Calculated properties

Crystal & Symmetry & Case & Theory & Lattice constant a [Å] & Mean distance from the doped site to its 4 nearest neighbours [Å] & Change in volume per atom [%] \\
\hline
MgTe & F-43m & Sb substituting for Mg, 12.5% Sb & PBE & 6.591 & 3.064 & 3.898 \\